Computed values

Zn4MnSe5 (Cm)
functional: r2SCAN and PBEsol+U
strongest IR peak position: 200 cm^-1
IR intensity of the most intense mode: 304 km/mol
total intensity of the IR-active modes: 1707 km/mol
largest ω_LO among the polar modes: 249 cm^-1

Au2(SeO3)2(SeO4) (Cmc21)
functional: r2SCAN+rVV10 and r2SCAN
strongest IR peak position: 654 cm^-1
IR intensity of the most intense mode: 4049 km/mol
total intensity of the IR-active modes: 8790 km/mol
largest ω_LO among the polar modes: 968 cm^-1

K₂NaCo(CN)₆ (P2₁/c)
functional: DFT (r2SCAN)
strongest IR peak position: 2176 cm^-1
IR intensity of the most intense mode: 334 km/mol
total intensity of the IR-active modes: 1960 km/mol
largest ω_LO among the polar modes: 2184 cm^-1

Gd2(C3H2O6)3·6H2O (R32)
functional: r2SCAN+rVV10 and HSE06
strongest IR peak position: 2954 cm^-1
IR intensity of the most intense mode: 8182 km/mol
total intensity of the IR-active modes: 63044 km/mol
largest ω_LO among the polar modes: 3608 cm^-1

CsMnF4·2H2O (C2/c)
functional: r2SCAN+U and HSE06
strongest IR peak position: 3449 cm^-1
IR intensity of the most intense mode: 2838 km/mol
total intensity of the IR-active modes: 8285 km/mol
largest ω_LO among the polar modes: 3512 cm^-1

CdZnTeSe (Cc)
functional: r2SCAN+rVV10 and r2SCAN
strongest IR peak position: 175 cm^-1
IR intensity of the most intense mode: 142 km/mol
total intensity of the IR-active modes: 619 km/mol
largest ω_LO among the polar modes: 229 cm^-1

C₄H₈MnN₂O₆ (C2/c)
functional: r2SCAN+U+rVV10 and HSE06
strongest IR peak position: 3341 cm^-1
IR intensity of the most intense mode: 2653 km/mol
total intensity of the IR-active modes: 13811 km/mol
largest ω_LO among the polar modes: 3381 cm^-1

LiScGe₂O₆ (P2₁/c)
functional: DFT (r2SCAN)
strongest IR peak position: 708 cm^-1
IR intensity of the most intense mode: 1223 km/mol
total intensity of the IR-active modes: 7399 km/mol
largest ω_LO among the polar modes: 945 cm^-1

HfAuIn (F4̄3m)
functional: DFT (r2SCAN)
strongest IR peak position: 161 cm^-1
IR intensity of the most intense mode: 161 km/mol
total intensity of the IR-active modes: 272 km/mol
largest ω_LO among the polar modes: 169 cm^-1

LaYO₂Te (I4mm)
functional: DFT (r2SCAN)
strongest IR peak position: 327 cm^-1
IR intensity of the most intense mode: 2815 km/mol
total intensity of the IR-active modes: 4455 km/mol
largest ω_LO among the polar modes: 543 cm^-1

Ba₆TeS₅ (C2/m)
functional: r2SCAN+rVV10 and r2SCAN
strongest IR peak position: 142 cm^-1
IR intensity of the most intense mode: 988 km/mol
total intensity of the IR-active modes: 4074 km/mol
largest ω_LO among the polar modes: 251 cm^-1

SrCF (C2/m)
functional: DFT (r2SCAN)
strongest IR peak position: 224 cm^-1
IR intensity of the most intense mode: 233 km/mol
total intensity of the IR-active modes: 719 km/mol
largest ω_LO among the polar modes: 374 cm^-1